Compound  Symmetry  System  Theory  Remark  Result
alpha-Al$_2$O$_3$  R$\bar{3}$c  Ta dopant on an Al site (TaAl), spin-polarized, total moment 1 μB at charge state -3 and 0 μB at charge state -4, not the lowest-energy structure but a metastable one at charge state -3  DD-r²SCAN  one charge is never the lowest (negative U); an unsure charge correction; such values missed their lab check  lattice relaxation energy in charge state -3, starting from the relaxed structure of charge state -4 1.22 eV; S$_{HR}$ in charge state -3, from the geometry of charge state -4 22; ħΩ (charge -3, -3/-4 configuration coordinate) 45 meV; lattice relaxation energy in charge state -4, starting from the relaxed structure of charge state -3 1.23 eV; S$_{HR}$ in charge state -4, from the geometry of charge state -3 22; ħΩ (charge -4, -3/-4 configuration coordinate) 45 meV
baddeleyite-type HfO$_2$  -  H-S pair (H$_{\mathrm{i}}$–S$_{\mathrm{O}}$), O site in a shell of 3 Hf, mean radius 2.08 Å, charge states +2 and +1 with net moments of 1 μB and 0 μB respectively  DD-r²SCAN  it has rearranged away from the named sites; one charge is never the lowest (negative U); such values missed their lab check  lattice relaxation energy in charge state +2, starting from the relaxed structure of charge state +1 1.15 eV; S$_{HR}$ in charge state +2, from the geometry of charge state +1 32; ħΩ (charge +2, +2/+1 configuration coordinate) 30 meV; lattice relaxation energy in charge state +1, starting from the relaxed structure of charge state +2 1.51 eV; S$_{HR}$ in charge state +1, from the geometry of charge state +2 39; ħΩ (charge +1, +2/+1 configuration coordinate) 34 meV